Calculated properties

- interstitial O near the interface of amorphous HfO2 on amorphous InGa3Zn2O8, 1.0 Å into the amorphous InGa3Zn2O8 from interface 2, bonded to 1 Hf + 1 In + 2 O at charge +2, bonded to 2 Hf + 1 In at charge -2: HISS (remark: one site in one model; shallow levels aren't counted; the defect moves or rebonds away from this site) stable charge with the Fermi level at the VBM of amorphous InGa3Zn2O8 2 e, stable charge with the Fermi level at the CBM of amorphous InGa3Zn2O8 -2 e